DFT results

Q: What does r2SCAN give for intermetallic PdCu6Au (space group P-6m2, no. 187)?
A: The V_zz at the Pd nucleus is 0.86 ×10²¹ V/m², the asymmetry parameter η of the Pd EFG tensor is 0.00, the absolute value of eQV_zz/h at the palladium nucleus is 13.7 MHz and the highest ν_NQR(Pd) is 4.12 MHz.

Q: What does r2SCAN give for LaNi3Al2 (space group P6/mmm)?
A: The V_zz at the La nucleus is 4.25 ×10²¹ V/m², the asymmetry parameter η of the La EFG tensor is 0.00, the absolute value of eQV_zz/h at the lanthanum nucleus is 21.2 MHz, the highest ν_NQR(La) is 4.54 MHz, the V_zz at the Al nucleus is -2.30 ×10²¹ V/m² and the asymmetry parameter η of the Al EFG tensor is 0.00.

Task: estimate the r²SCAN+rVV10 result for Cs2BeSnTe4 (cesium beryllium tin telluride) (space group Fddd, no. 70).
Answer: V_zz at the Cs nucleus 4.50 ×10²¹ V/m², asymmetry parameter η of the Cs EFG tensor 0.95, absolute value of eQV_zz/h at the cesium nucleus 0.373 MHz, highest ν_NQR(Cs) 0.072 MHz, V_zz at the Be nucleus 0.035 ×10²¹ V/m² and asymmetry parameter η of the Be EFG tensor 0.96

Q: What does r2SCAN give for intermetallic ZrTiAg4 (space group P4/mmm, no. 123)?
A: The V_zz at the Zr nucleus is 4.64 ×10²¹ V/m², the asymmetry parameter η of the Zr EFG tensor is 0.00, the absolute value of eQV_zz/h at the zirconium nucleus is 19.8 MHz, the highest ν_NQR(Zr) is 5.93 MHz, the V_zz at the Ti nucleus is 2.78 ×10²¹ V/m² and the asymmetry parameter η of the Ti EFG tensor is 0.00.

Task: estimate the r²SCAN+rVV10 result for (C6H8N2)(C6I2F4) (space group P-1).
Answer: V_zz at the N nucleus -9.12 ×10²¹ V/m², asymmetry parameter η of the N EFG tensor 0.42, absolute value of eQV_zz/h at the nitrogen nucleus 4.51 MHz, highest ν_NQR(N) 3.85 MHz, V_zz at the I nucleus 130 ×10²¹ V/m² and asymmetry parameter η of the I EFG tensor 0.05

Q: What does r²SCAN+rVV10 give for Na2SrI4 (space group Imma)?
A: The V_zz at the Sr nucleus is -1.85 ×10²¹ V/m², the asymmetry parameter η of the Sr EFG tensor is 0.58, the absolute value of eQV_zz/h at the strontium nucleus is 13.7 MHz and the highest ν_NQR(Sr) is 2.21 MHz.

Task: estimate the r2SCAN result for intermetallic NiIr2 (space group C2/m, no. 12).
Answer: V_zz at the Ni nucleus -2.02 ×10²¹ V/m², asymmetry parameter η of the Ni EFG tensor 0.56, absolute value of eQV_zz/h at the nickel nucleus 7.91 MHz and highest ν_NQR(Ni) 4.16 MHz

Task: estimate the r²SCAN+U result for BaZnNiF7 (space group P21/c).
Answer: V_zz at the Ba nucleus -6.33 ×10²¹ V/m², asymmetry parameter η of the Ba EFG tensor 0.63, absolute value of eQV_zz/h at the barium nucleus 36.1 MHz, highest ν_NQR(Ba) 19.2 MHz, V_zz at the Zn nucleus 3.19 ×10²¹ V/m² and asymmetry parameter η of the Zn EFG tensor 0.50

Q: What does r²SCAN+rVV10 give for GaCdICl4 (space group C2/m, no. 12)?
A: The V_zz at the Cd nucleus is -9.28 ×10²¹ V/m², the asymmetry parameter η of the Cd EFG tensor is 0.30, the V_zz at the Ga nucleus is -7.30 ×10²¹ V/m², the asymmetry parameter η of the Ga EFG tensor is 0.15, the absolute value of eQV_zz/h at the gallium nucleus is 30.2 MHz and the highest ν_NQR(Ga) is 15.1 MHz.

Task: estimate the r2SCAN result for intermetallic UNpGa (space group P-1, no. 2).
Answer: V_zz at the Ga nucleus 2.39 ×10²¹ V/m², asymmetry parameter η of the Ga EFG tensor 0.23, absolute value of eQV_zz/h at the gallium nucleus 9.87 MHz and highest ν_NQR(Ga) 4.98 MHz

Task: estimate the r2SCAN result for CaMn6GaGe5 (calcium manganese gallium germanide) (space group P-6m2, no. 187).
Answer: V_zz at the Ca nucleus 0.24 ×10²¹ V/m², asymmetry parameter η of the Ca EFG tensor 0.32, absolute value of eQV_zz/h at the calcium nucleus 0.240 MHz, highest ν_NQR(Ca) 0.051 MHz, V_zz at the Mn nucleus -5.37 ×10²¹ V/m² and asymmetry parameter η of the Mn EFG tensor 0.27

Task: estimate the r²SCAN+rVV10 result for Ba2CrTiSe6 (barium chromium titanium selenide) (space group P-3m1, no. 164).
Answer: V_zz at the Ba nucleus 4.91 ×10²¹ V/m², asymmetry parameter η of the Ba EFG tensor 0.00, absolute value of eQV_zz/h at the barium nucleus 28.0 MHz, highest ν_NQR(Ba) 14.0 MHz, V_zz at the Cr nucleus -1.00 ×10²¹ V/m² and asymmetry parameter η of the Cr EFG tensor 0.01

Task: estimate the r2SCAN result for LiCe2Ag3S6 (lithium cerium silver sulfide) (space group C2/m, no. 12).
Answer: V_zz at the Li nucleus 0.022 ×10²¹ V/m², asymmetry parameter η of the Li EFG tensor 0.89, absolute value of eQV_zz/h at the lithium nucleus 0.021 MHz and highest ν_NQR(Li) 0.012 MHz

Task: estimate the r²SCAN+rVV10 result for C18H30F2O2P2 (space group P-1, no. 2).
Answer: V_zz at the P nucleus -12.3 ×10²¹ V/m², asymmetry parameter η of the P EFG tensor 0.42, V_zz at the O nucleus 15.6 ×10²¹ V/m², asymmetry parameter η of the O EFG tensor 0.76, absolute value of eQV_zz/h at the oxygen nucleus 9.65 MHz and highest ν_NQR(O) 2.66 MHz

Task: estimate the r2SCAN result for intermetallic RhIr5 (space group Cmmm, no. 65).
Answer: V_zz at the Rh nucleus -0.03 ×10²¹ V/m²

Task: estimate the r²SCAN+rVV10 result for TlTaOBr4 (space group C2).
Answer: V_zz at the O nucleus -1.03 ×10²¹ V/m², asymmetry parameter η of the O EFG tensor 0.30, absolute value of eQV_zz/h at the oxygen nucleus 0.637 MHz and highest ν_NQR(O) 0.188 MHz